DFT results

At the PBEsol ΔSCF on r2SCAN+rVV10 geometries level, a surface Hf atom (bonded to 4 F and 4 O; 2.2 Å below the adsorbate-free surface's top heavy atom) beside intact adsorbed W(CO)6 on surface-fluorinated (-111)-oriented monoclinic HfO₂ (fluorine areal density 18.3 nm⁻²) (coverage 0.76 × 10¹⁴ cm⁻²) (remark: its lab check passed, but had no case like this; the surface is metastable, as it has a lower form; its calibration, in a metal, may not carry over; a bond of the surface opens; less sure, as electrons probably drifted into a level that the hole pulls down; less sure for a transition metal in a compound) shows a Hf 4f7/2 binding energy (referenced to the vacuum level of the adsorbate-free surface, calibrated to one measured line) of 24.26 eV.